Calculated properties

[r2SCAN molecular dynamics] Br/Mo(110) at a coverage of 4.8 atoms/nm², recoil ejection of Br from the surface, 0.84 nm² slab at 0 K, outermost Br with 3 bonds to substrate Mo, launched at 4.395 eV along the outward normal, single run (remark: the fragment may still share charge with the slab where its flight was stopped): displacement of Br along the outward surface normal after 16.59 fs = 0.53 Å, displacement of Br along the outward surface normal after 35.61 fs = 1.06 Å, displacement of Br along the outward surface normal after 53.97 fs = 1.50 Å, displacement of Br along the outward surface normal after 79.98 fs = 2.03 Å, displacement of Br along the outward surface normal after 111.11 fs = 2.56 Å, displacement of Br along the outward surface normal after 140.53 fs = 3.01 Å